Simulation summary

Y<sub>2</sub>LuScTa<sub>4</sub>O<sub>16</sub> (space group C2) | LDA | CBM effective mass: 1.43 mₑ
3R-molybdenum disulfide (space group R3m), 2D sheet, 2 layers thick | LDA (VWN) (remark: doubtful) | CBM effective mass: 0.76 mₑ
ordered W<sub>0.5</sub>Mo<sub>0.5</sub>SSe (space group Pm) | LDA (remark: doubtful) | CBM effective mass: 0.60 mₑ
Li<sub>2</sub>Sr<sub>2</sub>CTe (space group Pmn2<sub>1</sub>) | PBEsol | CBM effective mass: 0.20 mₑ
sulvanite-type Cu3TaS4 (space group P-43m) | r2SCAN | CBM effective mass: 1.21 mₑ
HfNiSi (space group F-43m) | rSCAN | CBM effective mass: 0.64 mₑ
1T-tin diselenide, 2D sheet, 4 layers thick | LDA | CBM effective mass: 0.34 mₑ
WMoO6 (space group Pmc21), sheet, 2 layers | r²SCAN+rVV10 | CBM effective mass: 0.51 mₑ